First-principles data

[DFT-r2SCAN] Pt₆ZnIn(1 1 3) surface in P4/mmm, #123: electron work function = 5.00 eV
[DFT-r2SCAN] scheelite-type samarium orthovanadate(0 0 1) surface: Ead (intact H₂, r2SCAN) = -0.14 eV
[DFT-r2SCAN] Zr3Fe4Ge4 in Immm: bulk modulus B = 140 GPa
[r2SCAN+rVV10] Sr₃SiCl₂ in Immm, #71: mean atomic volume = 30.6 Å³/atom